First-principles data

With DFT (r2SCAN), we obtain for Ni12Lu2P7 in P-6 a plasma frequency of 1.90 eV, a square root of the mean-square Fermi velocity of 1.87 ×10⁵ m/s, a ρλ of 28.7 ×10⁻¹⁶ Ω m², an ωp,min of 1.16 eV, a maximum Drude plasma frequency of 2.85 eV and a resistivity–mean free path product along the best axis of 13.9 ×10⁻¹⁶ Ω m².
Calculations on LiOsO2F2 in P21/c with r2SCAN shifted to the HSE06 gap yield a static index of refraction (electronic only) of 2.70, an optical permittivity ε_opt of 7.31, an optical constant n at 589 nm of 4.37, a long-wavelength refractive-index anisotropy of 0.851, a Δn(589 nm) of 2.877 and a threshold energy for direct absorption of 1 per micrometer of 2.07 eV.
Calculations on Au3BaSi in R3m with DFT (r2SCAN) yield a computed Eg of 0.00 eV.
With DFT (r2SCAN), we obtain for TlCdIrH6 in P312 a cell volume per atom of 13.1 A^3/atom.
With r2SCAN+rVV10 shifted to the HSE06 gap, we obtain for PaCs5S5 in C2 a static index of refraction (electronic only) of 1.97, an optical permittivity ε_opt of 3.88, an optical constant n at 589 nm of 2.06, a long-wavelength refractive-index anisotropy of 0.069, a Δn(589 nm) of 0.084 and an Abbe value of 13.
Calculations on MoZrN in P4/nmm with DFT (r2SCAN) yield an average Zr Bader charge of 1.96 e, an average Mo Bader charge of -0.10 e and an average N Bader charge of -1.86 e.
With DFT (r2SCAN), we obtain for CrZn7 in Fm-3m an unscreened Drude ħω_p of 4.59 eV, an energy of the lowest plasmon mode of 13.17 eV, a −ε1/ε2 at 633 nm of 0.64, a solar-weighted absorptance of an optically thick sample of 27 %, a fraction of daylight transmitted by a 10-nm-thick film of 14 % and a mean interband ε″ (800–2500 nm) of 77.
Calculations on MnNi2Cu in I-4m2 with DFT (r2SCAN) yield a CIE 1976 lightness of 83, a color coordinate a* of 1, a CIE b* of 1 and a chroma in the CIE L*a*b* colour space of 2.